Simulation summary

According to HISS, an O vacancy near the interface of amorphous La2O3 on amorphous SiO2 (4.9 Å into the amorphous La2O3 from interface 2, at a site bonded to 4 La) (remark: one site in one model; the glass itself may hold the carrier; the defect moves or rebonds away from this site; a lower structure may be missing; the same calculation in HSE06 missed its lab check) has a transition level above valence band of amorphous La2O3 (+2/+1) of 4.44 eV.